Computed values

At the GGA-PBEsol level, TiNbRu2 in P4/mmm shows a formation energy from the elements of -0.48 eV atom⁻¹. At the GGA-PBEsol level, Ni2InSb in Pmn21 (remark: doubtful: it relaxed to a cell whose proportions differ from the given one's by over 8%) shows a formation energy from the elements of -0.10 eV atom⁻¹. According to GGA-PBEsol, 2H-CuScO2 has a formation energy from the elements of -2.43 eV atom⁻¹. At the GGA-PBEsol level, MgZnCd2Te4 in P-4m2 (2/2 superlattice) shows a formation energy from the elements of -0.48 eV atom⁻¹. According to r²SCAN, SrBaHfZrO6 in P4/mmm (2/2 superlattice) has a formation energy from the elements of -3.68 eV atom⁻¹. According to GGA-PBE, MgZnSn2Se4 in Pm (1/1 superlattice) (remark: doubtful: it includes the strain energy of another functional's geometry) has a formation energy from the elements of -0.58 eV atom⁻¹. According to r²SCAN, FeNiSeTe in P3m1 (1/1 superlattice) (remark: doubtful: it includes the strain energy of another functional's geometry) has a formation energy from the elements of -0.09 eV atom⁻¹. According to PET-MAD-S 1.6 (machine-learned potential), PtPdSe4 in P2/m (remark: doubtful: it relaxed to a cell whose proportions differ from the given one's by over 8%) has a formation energy from the elements of -0.38 eV atom⁻¹.